Computed values

| Formula | Space group | Theory | Result |
|---|---|---|---|
| Au2AlSn | R-3m | r2SCAN | electrons per atom (filled shells, Sn 5p) 2.6; band centre from the Fermi level (filled shells, Sn 5p) -3.72 eV |
| CrRh2O6 | P4_2/mnm | r2SCAN | electrons per atom (filled shells, Cr 3d) 4.0; band centre from the Fermi level (filled shells, Cr 3d) -3.21 eV; electrons per atom (filled shells, Rh 4d) 6.9; band centre from the Fermi level (filled shells, Rh 4d) -3.42 eV; electrons per atom (filled shells, O 2p) 4.8; band centre from the Fermi level (filled shells, O 2p) -4.25 eV |
| MgTiPt14 | P4/mmm | r2SCAN | electrons per atom (filled shells, Ti 3d) 2.7; band centre from the Fermi level (filled shells, Ti 3d) -2.97 eV; electrons per atom (filled shells, Pt 5d) 9.0; band centre from the Fermi level (filled shells, Pt 5d) -3.44 eV |
| KHSi2O5 | Pnma | r2SCAN | electrons per atom (filled shells, O 2p) 5.2; band centre from the valence band top (filled shells, O 2p) -2.45 eV |
| Zr4Ti2In3N3 | C2/c | r2SCAN | electrons per atom (filled shells, Zr 4d) 2.8; band centre from the Fermi level (filled shells, Zr 4d) -2.85 eV; electrons per atom (filled shells, Ti 3d) 2.7; band centre from the Fermi level (filled shells, Ti 3d) -2.33 eV; electrons per atom (filled shells, In 5s) 1.1; band centre from the Fermi level (filled shells, In 5s) -5.82 eV |
| LaIr2Zn2B | P4/mmm | r2SCAN | electrons per atom (filled shells, La 5d) 2.4; band centre from the Fermi level (filled shells, La 5d) -2.76 eV; electrons per atom (filled shells, La 4f) 0.2; band centre from the Fermi level (filled shells, La 4f) -1.95 eV; electrons per atom (filled shells, Ir 5d) 8.1; band centre from the Fermi level (filled shells, Ir 5d) -3.47 eV |
| Li2CaMoF8 | I-4 | r2SCAN+U | electrons per atom (filled shells, Mo 4d) 3.4; band centre from the valence band top (filled shells, Mo 4d) -3.95 eV; electrons per atom (filled shells, F 2p) 5.7; band centre from the valence band top (filled shells, F 2p) -4.01 eV |
| Ag2CdSnSe2S2 | C2 | r2SCAN+rVV10 | electrons per atom (filled shells, Sn 5p) 2.0; electrons per atom (filled shells, Se 4p) 4.8; band centre from the valence band top (filled shells, Se 4p) -2.76 eV; electrons per atom (filled shells, S 3p) 4.9; band centre from the valence band top (filled shells, S 3p) -3.22 eV |
| SbN2H6F5 | Pnma | r2SCAN+rVV10 | electrons per atom (filled shells, Sb 5s) 1.7; band centre from the valence band top (filled shells, Sb 5s) -4.87 eV; electrons per atom (filled shells, Sb 5p) 1.2; band centre from the valence band top (filled shells, Sb 5p) -3.65 eV; electrons per atom (filled shells, N 2p) 3.8; band centre from the valence band top (filled shells, N 2p) -7.60 eV |
| PbZnO2 | Pmn21 | r2SCAN+rVV10 | electrons per atom (filled shells, O 2p) 5.1; band centre from the valence band top (filled shells, O 2p) -2.65 eV |
| NaPuGe2Br8 | P-1 | r2SCAN+U | electrons per atom (filled shells, Br 4p) 5.3; band centre from the valence band top (filled shells, Br 4p) -1.97 eV |
| Zr2TiIn2 | C2/m | r2SCAN | electrons per atom (filled shells, Zr 4d) 3.1; band centre from the Fermi level (filled shells, Zr 4d) -1.37 eV; electrons per atom (filled shells, Ti 3d) 2.8; band centre from the Fermi level (filled shells, Ti 3d) -1.20 eV; electrons per atom (filled shells, In 5s) 1.1; band centre from the Fermi level (filled shells, In 5s) -5.91 eV |
| RuRh5 | Cmmm | r2SCAN | electrons per atom (filled shells, Ru 4d) 7.1; band centre from the Fermi level (filled shells, Ru 4d) -3.13 eV; electrons per atom (filled shells, Rh 4d) 8.1; band centre from the Fermi level (filled shells, Rh 4d) -3.20 eV |
| Sr3Pd2Sn3 | Cmcm | r2SCAN | electrons per atom (filled shells, Pd 4d) 9.4; band centre from the Fermi level (filled shells, Pd 4d) -2.94 eV; electrons per atom (filled shells, Sn 5s) 1.6; band centre from the Fermi level (filled shells, Sn 5s) -7.12 eV; electrons per atom (filled shells, Sn 5p) 3.3; band centre from the Fermi level (filled shells, Sn 5p) -1.91 eV |
| NbV2Ga2 | P4/mbm | r2SCAN | electrons per atom (filled shells, Nb 4d) 4.3; band centre from the Fermi level (filled shells, Nb 4d) -1.78 eV; electrons per atom (filled shells, V 3d) 3.9; band centre from the Fermi level (filled shells, V 3d) -1.45 eV; electrons per atom (filled shells, Ga 4s) 1.1; band centre from the Fermi level (filled shells, Ga 4s) -7.07 eV |
| IrInGa | P-62m | r2SCAN | electrons per atom (filled shells, Ir 5d) 8.2; band centre from the Fermi level (filled shells, Ir 5d) -2.79 eV; electrons per atom (filled shells, In 5s) 1.0; band centre from the Fermi level (filled shells, In 5s) -6.14 eV; electrons per atom (filled shells, In 5p) 1.9; band centre from the Fermi level (filled shells, In 5p) -4.29 eV |
| Sr2Pd6SiP | R-3m | r2SCAN | electrons per atom (filled shells, Pd 4d) 9.4; band centre from the Fermi level (filled shells, Pd 4d) -3.18 eV; electrons per atom (filled shells, Si 3p) 3.0; band centre from the Fermi level (filled shells, Si 3p) -3.57 eV; electrons per atom (filled shells, P 3p) 3.8; band centre from the Fermi level (filled shells, P 3p) -4.50 eV |
| Y3W2N6 | I4/mmm | r2SCAN | electrons per atom (filled shells, Y 4d) 1.5; band centre from the Fermi level (filled shells, Y 4d) -4.18 eV; electrons per atom (filled shells, W 5d) 3.8; band centre from the Fermi level (filled shells, W 5d) -5.14 eV; electrons per atom (filled shells, N 2p) 4.1; band centre from the Fermi level (filled shells, N 2p) -4.62 eV |
| HfNiCu | I4mm | r2SCAN | electrons per atom (filled shells, Hf 5d) 3.3; band centre from the Fermi level (filled shells, Hf 5d) -2.79 eV; electrons per atom (filled shells, Ni 3d) 8.8; band centre from the Fermi level (filled shells, Ni 3d) -2.00 eV; electrons per atom (filled shells, Cu 3d) 9.6; band centre from the Fermi level (filled shells, Cu 3d) -3.62 eV |
| RbHgGaF6 | P312 | r2SCAN | electrons per atom (filled shells, Ga 4p) 0.5; band centre from the valence band top (filled shells, Ga 4p) -3.26 eV; electrons per atom (filled shells, F 2p) 5.7; band centre from the valence band top (filled shells, F 2p) -2.01 eV |
| NiRu3As8 | P2/m | r2SCAN | electrons per atom (filled shells, As 4p) 3.3; band centre from the Fermi level (filled shells, As 4p) -4.19 eV |
| As4O5Cl2 | P2_1/c | r2SCAN+rVV10 | electrons per atom (filled shells, Cl 3p) 5.4; band centre from the valence band top (filled shells, Cl 3p) -2.15 eV |
| Ba2Cd2O2SeS | P3m1 | r2SCAN+rVV10 | electrons per atom (filled shells, Ba 5p) 5.9; band centre from the valence band top (filled shells, Ba 5p) -10.82 eV; electrons per atom (filled shells, Cd 4d) 10; band centre from the valence band top (filled shells, Cd 4d) -7.35 eV; electrons per atom (filled shells, O 2p) 5.4; band centre from the valence band top (filled shells, O 2p) -1.09 eV |
| Hg2TeSe | R3m | r2SCAN+rVV10 | electrons per atom (filled shells, Hg 5d) 10; band centre from the Fermi level (filled shells, Hg 5d) -7.03 eV; electrons per atom (filled shells, Te 5s) 1.9; band centre from the Fermi level (filled shells, Te 5s) -11.34 eV; electrons per atom (filled shells, Te 5p) 4.8; band centre from the Fermi level (filled shells, Te 5p) -2.48 eV |
| Ag2O(SO4) | C2/m | r2SCAN | electrons per atom (filled shells, Ag 4d) 9.5; band centre from the valence band top (filled shells, Ag 4d) -3.13 eV; electrons per atom (filled shells, S 3p) 1.2; band centre from the valence band top (filled shells, S 3p) -7.31 eV; electrons per atom (filled shells, O 2p) 4.9; band centre from the valence band top (filled shells, O 2p) -4.08 eV |
| Mn8Ga4CN3 | P-3m1 | r2SCAN | electrons per atom (filled shells, C 2p) 3.4; band centre from the Fermi level (filled shells, C 2p) -4.70 eV; electrons per atom (filled shells, N 2p) 4.3; band centre from the Fermi level (filled shells, N 2p) -5.78 eV |
| Na7Ta(SO4)6 | R-3 | r2SCAN | electrons per atom (filled shells, Ta 5d) 2.4; band centre from the valence band top (filled shells, Ta 5d) -4.98 eV; electrons per atom (filled shells, S 3p) 1.2; band centre from the valence band top (filled shells, S 3p) -5.78 eV; electrons per atom (filled shells, O 2p) 4.9; band centre from the valence band top (filled shells, O 2p) -2.62 eV |
| Nb2CrRu | Fm-3m | r2SCAN | electrons per atom (filled shells, Nb 4d) 4.1; band centre from the Fermi level (filled shells, Nb 4d) -2.95 eV; electrons per atom (filled shells, Cr 3d) 5.2; band centre from the Fermi level (filled shells, Cr 3d) -1.69 eV; electrons per atom (filled shells, Ru 4d) 7.2; band centre from the Fermi level (filled shells, Ru 4d) -3.55 eV |
| Cs2MnS2 | Ibam | r2SCAN+rVV10 | electrons per atom (filled shells, Cs 5p) 6.0; band centre from the valence band top (filled shells, Cs 5p) -8.72 eV; electrons per atom (filled shells, Mn 3d) 5.4; band centre from the valence band top (filled shells, Mn 3d) -2.16 eV; electrons per atom (filled shells, S 3p) 5.2; band centre from the valence band top (filled shells, S 3p) -1.96 eV |
| K3OsO4(OH)2 | P2_1/m | r2SCAN | electrons per atom (filled shells, H 1s) 0.3; band centre from the valence band top (filled shells, H 1s) -6.29 eV |
| LaMnGe2 | P2_1/m | r2SCAN | electrons per atom (filled shells, La 5d) 2.1; band centre from the Fermi level (filled shells, La 5d) -2.60 eV; electrons per atom (filled shells, La 4f) 0.2; band centre from the Fermi level (filled shells, La 4f) -1.68 eV; electrons per atom (filled shells, Mn 3d) 5.6; band centre from the Fermi level (filled shells, Mn 3d) -3.17 eV |
| Ti3C2O | C2/m | r2SCAN | electrons per atom (filled shells, Ti 3d) 2.6; band centre from the Fermi level (filled shells, Ti 3d) -3.65 eV; electrons per atom (filled shells, C 2p) 3.4; band centre from the Fermi level (filled shells, C 2p) -3.75 eV; electrons per atom (filled shells, O 2p) 5.0; band centre from the Fermi level (filled shells, O 2p) -6.56 eV |